Calculated properties

With PBEsol on HSE06 geometries, we obtain for an oxygen divacancy (V$_\text{O}$–V$_\text{O}$) in ZrSiO$_4$ (#141) (charge +1, spin 1/2, about C2v symmetry, nucleus: O with 1 Si at 1.63 Å and 2 Zr at 2.16 to 2.24 Å, 3.52 Å from the atom with the most spin, mean of 4 alike) a ¹⁷O Fermi contact term of -2.09 MHz, an electron–nuclear dipolar coupling constant T for ¹⁷O (A∥ = A$_{iso}$ + 2T) of -1.48 MHz, a ¹⁷O quadrupolar coupling constant C$_Q$ of -2.24 MHz and a ∫(ρ↑ − ρ↓) dV over the atom's Voronoi cell of 0.018 electrons.
Calculations on Na on Zn's site next to Na on Zn's site in wurtzite ZnO (P63mc) (charge -1, spin 1/2, about Cs symmetry, nucleus: O with 3 Zn at 1.92 to 1.93 Å and 1 Na at 2.19 Å, 3.3 Å from the atom with the most spin) with DD-PBE0 on HSE06 geometries yield a ¹⁷O Fermi contact term of -3.25 MHz, an electron–nuclear dipolar coupling constant T for ¹⁷O (A∥ = A$_{iso}$ + 2T) of -4.86 MHz, a ¹⁷O quadrupolar coupling constant C$_Q$ of 3.55 MHz and a ∫(ρ↑ − ρ↓) dV over the atom's Voronoi cell of 0.027 electrons.
With r2SCAN on HSE06 geometries, we obtain for a Co atom occupying a La lattice site in hexagonal La$_2$O$_3$ (#164) (charge +1, spin 5/2, about C3v symmetry, nucleus: O with 1 Co at 1.84 Å and 3 La at 2.40 Å, 1.84 Å from the atom with the most spin) (remark: in a test radical the isotropic part was over 25% off the all-electron value) a ¹⁷O Fermi contact term of -16.5 MHz and an electron–nuclear dipolar coupling constant T for ¹⁷O (A∥ = A$_{iso}$ + 2T) of -4.50 MHz.
Calculations on Si on Y's site in cubic Y2O3 (Ia-3) (charge +2, spin 1/2, on the Y site with 6 O at a mean 2.28 Å, about C1 symmetry, nucleus: O with 1 Si at 1.68 Å and 3 Y at 2.48 to 2.78 Å, 2.75 Å from the atom with the most spin) with r2SCAN on HSE06 geometries (remark: in a test radical the isotropic part was over 25% off the all-electron value) yield a ¹⁷O Fermi contact term of -10.9 MHz and an electron–nuclear dipolar coupling constant T for ¹⁷O (A∥ = A$_{iso}$ + 2T) of -12.3 MHz.
Calculations on a Ta atom occupying a Zr lattice site in m-ZrO$_2$ (charge 0, spin 1/2, about C1 symmetry, nucleus: O with 1 Ta at 2.12 Å and 3 Zr at 2.16 to 2.27 Å, 2.12 Å from the atom with the most spin) with HSE06 yield a ¹⁷O Fermi contact term of 1.44 MHz, an electron–nuclear dipolar coupling constant T for ¹⁷O (A∥ = A$_{iso}$ + 2T) of -3.11 MHz, a ∫(ρ↑ − ρ↓) dV over the atom's Voronoi cell of 0.033 electrons and a p-orbital spin population in the atom's PAW sphere of 0.004 electrons.
Calculations on an In–N defect pair (In$_\text{Hf}$–N$_\text{O}$) in monoclinic HfO$_2$ (#14) (charge -1, spin 1/2, on the O site with 3 Hf at a mean 2.08 Å, about C1 symmetry, nucleus: O with 4 Hf at 2.13 to 2.25 Å, 2.94 Å from the atom with the most spin) with DD-PBE0 on HSE06 geometries (remark: this charge is never the stable one) yield a ¹⁷O Fermi contact term of -5.82 MHz, an electron–nuclear dipolar coupling constant T for ¹⁷O (A∥ = A$_{iso}$ + 2T) of -2.55 MHz, a ¹⁷O quadrupolar coupling constant C$_Q$ of -0.66 MHz and a ∫(ρ↑ − ρ↓) dV over the atom's Voronoi cell of 0.015 electrons.
With PBEsol on HSE06 geometries, we obtain for a Re atom occupying an Al lattice site in sapphire (Al$_2$O$_3$) (charge -1, spin 1/2, about C1 symmetry, nucleus: O with 3 Al at 1.81 to 1.93 Å and 1 Re at 2.09 Å, 2.09 Å from the atom with the most spin) a ¹⁷O Fermi contact term of -1.15 MHz, an electron–nuclear dipolar coupling constant T for ¹⁷O (A∥ = A$_{iso}$ + 2T) of -6.12 MHz, a ¹⁷O quadrupolar coupling constant C$_Q$ of 2.83 MHz and a ∫(ρ↑ − ρ↓) dV over the atom's Voronoi cell of 0.055 electrons.
Calculations on a F–F defect pair (F$_\text{O}$–F$_\text{O}$) in rutile (TiO$_2$) (charge +1, spin 1/2, about C1 symmetry, nucleus: O with 3 Ti at 1.88 to 2.03 Å, 2.03 Å from the atom with the most spin) with DD-PBE0 on HSE06 geometries (remark: this charge is never the stable one) yield a ¹⁷O Fermi contact term of 5.30 MHz, an electron–nuclear dipolar coupling constant T for ¹⁷O (A∥ = A$_{iso}$ + 2T) of -2.38 MHz and a ∫(ρ↑ − ρ↓) dV over the atom's Voronoi cell of 0.012 electrons.
Calculations on a La–W defect pair (La$_\text{Zr}$–W$_\text{Hf}$) in HfZrO$_4$ (#7) (polar orthorhombic phase, Hf and Zr in alternate (001) planes, charge -3, spin 1, about C1 symmetry, nucleus: O with 2 Zr at 2.00 to 2.10 Å and 1 W at 2.07 Å, 2.07 Å from the atom with the most spin) with r2SCAN on HSE06 geometries (remark: in a test radical the isotropic part was over 25% off the all-electron value) yield a ¹⁷O Fermi contact term of -7.24 MHz and an electron–nuclear dipolar coupling constant T for ¹⁷O (A∥ = A$_{iso}$ + 2T) of 2.41 MHz.
Calculations on a C–Mg defect pair (C$_\text{O}$–Mg$_\text{Ga}$) in monoclinic Ga$_2$O$_3$ (charge 0, spin 1/2, on the O site with 3 Ga at a mean 1.91 Å and the Ga site with 6 O at a mean 2.00 Å, about C1 symmetry, nucleus: O with 1 C at 1.42 Å and 2 Ga at 1.91 to 2.17 Å, 1.42 Å from the atom with the most spin) with PBEsol on HSE06 geometries yield a ¹⁷O Fermi contact term of -7.41 MHz, an electron–nuclear dipolar coupling constant T for ¹⁷O (A∥ = A$_{iso}$ + 2T) of -24.0 MHz, a ¹⁷O quadrupolar coupling constant C$_Q$ of -6.89 MHz and a ∫(ρ↑ − ρ↓) dV over the atom's Voronoi cell of 0.140 electrons.
With DD-PBE0 on HSE06 geometries, we obtain for an Al–Ti defect pair (Al$_\text{Mg}$–Ti$_\text{Mg}$) in periclase (MgO) (charge 0, spin 3/2, about C2v symmetry, nucleus: O with 5 Mg at 2.00 to 2.10 Å and 1 Ti at 2.23 Å, 2.23 Å from the atom with the most spin, mean of 2 alike, the higher in isotropic coupling's size of 2 such) a ¹⁷O Fermi contact term of -1.94 MHz, an electron–nuclear dipolar coupling constant T for ¹⁷O (A∥ = A$_{iso}$ + 2T) of 1.28 MHz, a ¹⁷O quadrupolar coupling constant C$_Q$ of -0.08 MHz and a ∫(ρ↑ − ρ↓) dV over the atom's Voronoi cell of 0.072 electrons.
With HSE06, we obtain for an O–Zr defect pair (O$_\text{N}$–Zr$_\text{Al}$) in wurtzite AlN (#186) (charge +1, spin 1/2, about Cs symmetry, nucleus: O with 3 Al at 1.88 to 1.92 Å and 1 Zr at 2.20 Å, part of the defect, 2.2 Å from the atom with the most spin) a ¹⁷O Fermi contact term of -6.11 MHz, an electron–nuclear dipolar coupling constant T for ¹⁷O (A∥ = A$_{iso}$ + 2T) of -5.96 MHz, a ¹⁷O quadrupolar coupling constant C$_Q$ of 1.64 MHz, a η of 0.72, a ∫(ρ↑ − ρ↓) dV over the atom's Voronoi cell of 0.066 electrons and a PAW-sphere s spin population of the atom of 0.001 electrons.
With PBEsol on HSE06 geometries, we obtain for Ag on Ge's site in rutile GeO2 (P42/mnm) (charge 0, spin 1/2, about D2h symmetry, nucleus: O with 2 Ge at 1.82 Å and 1 Ag at 2.05 Å, 2.05 Å from the atom with the most spin, mean of 2 alike) a ¹⁷O Fermi contact term of -105 MHz, an electron–nuclear dipolar coupling constant T for ¹⁷O (A∥ = A$_{iso}$ + 2T) of -26.9 MHz, a ¹⁷O quadrupolar coupling constant C$_Q$ of 8.33 MHz and a ∫(ρ↑ − ρ↓) dV over the atom's Voronoi cell of 0.168 electrons.
Calculations on a C–Hf defect pair (C$_\text{Si}$–Hf$_\text{Si}$) in low quartz (SiO$_2$) (charge +1, spin 1/2, about C1 symmetry, nucleus: O with 2 Si at 1.60 to 1.62 Å, 2.52 Å from the atom with the most spin) with DD-PBE0 on HSE06 geometries yield a ¹⁷O Fermi contact term of -4.38 MHz, an electron–nuclear dipolar coupling constant T for ¹⁷O (A∥ = A$_{iso}$ + 2T) of -8.70 MHz, a ¹⁷O quadrupolar coupling constant C$_Q$ of -5.17 MHz and a ∫(ρ↑ − ρ↓) dV over the atom's Voronoi cell of 0.043 electrons.
With DD-PBE0 on HSE06 geometries, we obtain for a Rh atom occupying a Ti lattice site in tetragonal SrTiO$_3$ (charge 0, spin 1/2, about C1 symmetry, nucleus: O with 2 Ti at 1.88 to 2.03 Å and 2 Sr at 2.65 to 2.69 Å, 4.25 Å from the atom with the most spin) (remark: some of the distortion may be the host's own) a ¹⁷O Fermi contact term of -1.12 MHz, an electron–nuclear dipolar coupling constant T for ¹⁷O (A∥ = A$_{iso}$ + 2T) of -1.71 MHz, a ¹⁷O quadrupolar coupling constant C$_Q$ of -0.94 MHz and a ∫(ρ↑ − ρ↓) dV over the atom's Voronoi cell of 0.010 electrons.
With DD-PBE0 on HSE06 geometries, we obtain for a vacancy of Si in HfSiO4 (I41/amd) (charge +2, spin 2, about Cs symmetry, nucleus: O with 1 Si at 1.65 Å and 2 Hf at 2.15 to 2.25 Å, 2.59 Å from the atom with the most spin) (remark: a lower, rearranged state exists; the state is in doubt) a ¹⁷O Fermi contact term of -7.30 MHz, an electron–nuclear dipolar coupling constant T for ¹⁷O (A∥ = A$_{iso}$ + 2T) of 4.47 MHz, a ¹⁷O quadrupolar coupling constant C$_Q$ of -2.71 MHz and a ∫(ρ↑ − ρ↓) dV over the atom's Voronoi cell of 0.197 electrons.